| formula | space group | theory | V/N [Å3/atom] |
|---|---|---|---|
| TiRb2Sb2Se6 | #12 | r2SCAN+rVV10 | 30.2 |
| Ag2NiBa6 | #14 | r2SCAN | 44.3 |
| KAg2MoBr8 | P-1 | r2SCAN+U+rVV10 | 28.3 |
| Ga4IrRhSr2 | #38 | r2SCAN | 21.4 |
| Ta6W5Fe | Immm | r2SCAN | 16.4 |
| AlZn6Pd2 | #12 | r2SCAN | 14.5 |
| C10H16N2S2 | #15 | r2SCAN+rVV10 | 8.8 |
| Nb3Ag2TeS6 | #38 | r2SCAN | 19.8 |
| PdPt6Cu | Fm-3m | r2SCAN | 14.8 |
| Al14Mg13 | #229 | r2SCAN | 19.0 |
| MgRh2Cu | P4/mmm | r2SCAN | 13.6 |
| Pu3InNa3Se8 | #166 | r2SCAN+rVV10 | 27.1 |
| Ga4Cu5Ca2 | #69 | r2SCAN | 17.1 |
| NpRh2Na2S6 | #12 | r2SCAN | 20.6 |
| Tl3Cr2HfSe6 | C2/m | r2SCAN | 24.8 |
| Na3UCl7 | P1 | r2SCAN+U | 26.9 |
| Ac2Mn2S5 | C2/m | r2SCAN | 23.4 |
| AgCu6 | #71 | r2SCAN | 12.3 |
| Zn2Au2LaCa | #164 | r2SCAN | 22.6 |
| Cu4VCl6F | Cm | r2SCAN+U | 21.1 |
| CaYPd2In4 | Amm2 | r2SCAN | 22.4 |
| Li2NaPS4 | #121 | r2SCAN | 20.0 |
| GaLaBa | #129 | r2SCAN | 36.8 |
| Sn8NiY4 | #25 | r2SCAN | 25.0 |